Task: estimate the B3LYP-D4/C-PCM result for the first transition state in the aqueous cleavage of the Si-N bond of Si(OSiH3)2(NH2)-NHSiH3 (a cluster model of silicon oxynitride) by H3PO4 (3 further explicit waters, etchant at 1 mol/L, associative path; at this point: Si-O forms).
Answer: r(Si–N_leaving) 1.686 Å, magnitude of the imaginary wavenumber 62 cm-1, d(Si–O) of the forming bond 2.462 Å and forming bond–leaving group bond angle 84 degrees

Task: estimate the B3LYP-D4/C-PCM result for transition state 3 for aqueous-phase rupture of the Si–N bond by OH⁻ in a SiF3-NH2 cluster representing silicon nitride (3 further explicit waters, etchant at 1 mol/L, associative path; at this point: H transfer).
Answer: r(Si–N_leaving) 1.856 Å and magnitude of the imaginary wavenumber 979 cm-1

Q: What does ωB97X-D3(BJ) give for the gas-phase protolysis Si(CH3)3(N(CH3)2) + N2H4 → Si(CH3)2(N(CH3)2)(NHNH2) + CH4?
A: The length of the newly formed Si–N bond in the first product is 1.73 Å, the MBO(Si–N) for the new bond in the first product is 1.24, the Hirshfeld charge of Si in the first product is 0.43 e, the H-C distance (new bond, second product) is 1.10 Å and the Mayer bond order of the second product's new hydrogen–carbon bond is 1.00.

Q: What does B3LYP-D4/C-PCM give for the second transition state in the aqueous cleavage of the Si-N bond of SiH(NH2)2-NHSiH3 (a cluster model of hydrogen-rich nitride or polysilazane) by water (helped by H3PO4) (3 further explicit waters, etchant at 1 mol/L, associative path; at this point: 2 H transfers)?
A: The r(Si–N_leaving) is 1.729 Å and the magnitude of the imaginary wavenumber is 770 cm-1.

Q: What does B3LYP-D4/C-PCM give for the third transition state in the aqueous cleavage of the Si-N bond of Si(NHSiH3)2F-NHSiH3 (a cluster model of silicon nitride) by water (helped by F⁻) (3 further explicit waters, etchant at 1 mol/L, associative path; at this point: Si-N breaks)?
A: The r(Si–N_leaving) is 2.498 Å and the magnitude of the imaginary wavenumber is 111 cm-1.

Task: estimate the B3LYP-D4/C-PCM result for the first intermediate formed when aqueous HF cleaves the Si-N bond of the silicon nitride model cluster Si(NHSiH3)2(NH2)-NH2 (3 further explicit waters, etchant at 1 mol/L, associative path; at this point: adduct).
Answer: r(Si–N_leaving) 1.753 Å, internuclear separation R(Si–F) of the new bond 1.735 Å and bond angle between the newly attached and departing groups 91 degrees

Q: What does B3LYP-D4/C-PCM give for the fourth intermediate in the aqueous cleavage of the Si-N bond of Si(NH2)F2-NHSiH3 (a cluster model of silicon nitride) by H3PO4 (3 further explicit waters, etchant at 1 mol/L, associative path; at this point: adduct)?
A: The r(Si–N_leaving) is 1.947 Å.

Task: estimate the B3LYP-D4/C-PCM result for the transition state of the first step of aqueous silicon–nitrogen bond cleavage by NH2O⁻ in the silicon nitride model compound Si(NH2)3–N(SiH3)2 (3 further explicit waters, etchant at 1 mol/L, associative path; at this point: Si-O forms).
Answer: r(Si–N_leaving) 1.765 Å, magnitude of the imaginary wavenumber 105 cm-1, d(Si–O) of the forming bond 2.738 Å and forming bond–leaving group bond angle 85 degrees

Task: estimate the B3LYP-D4/C-PCM result for the first transition state in the aqueous cleavage of the Si-N bond of Si(NH2)3-NH2 (a cluster model of silicon nitride) by water (helped by H2PO4⁻) (3 further explicit waters, etchant at 1 mol/L, associative path; at this point: Si-O forms).
Answer: r(Si–N_leaving) 1.866 Å, magnitude of the imaginary wavenumber 115 cm-1, d(Si–O) of the forming bond 2.285 Å and forming bond–leaving group bond angle 81 degrees

Q: What does B3LYP-D4/C-PCM give for the second intermediate in the aqueous cleavage of the Si-N bond of Si(NH2)2F-NH2 (a cluster model of silicon nitride) by F⁻ (3 further explicit waters, etchant at 1 mol/L, associative path; at this point: adduct)?
A: The r(Si–N_leaving) is 1.756 Å, the internuclear separation R(Si–O) of the new bond is 1.674 Å and the bond angle between the newly attached and departing groups is 115 degrees.

Q: What does B3LYP-D4/C-PCM give for the fourth transition state in the aqueous cleavage of the Si-N bond of Si(OH)3-NH2 (a cluster model of silicon nitride) by OH⁻ (4 further explicit waters, etchant at 1 mol/L, associative path; at this point: Si-N breaks)?
A: The r(Si–N_leaving) is 2.304 Å and the magnitude of the imaginary wavenumber is 136 cm-1.

Task: estimate the B3LYP-D4/C-PCM result for the fourth transition state in the aqueous cleavage of the Si-N bond of Si(NH2)F2-NHSiH3 (a cluster model of silicon nitride) by HF with H3O⁺ (3 further explicit waters, etchant at 1 mol/L, its parts already together, associative path; at this point: Si-F forms and 2 H transfers).
Answer: r(Si–N_leaving) 1.921 Å, magnitude of the imaginary wavenumber 91 cm-1, d(Si–F) of the forming bond 2.442 Å and forming bond–leaving group bond angle 82 degrees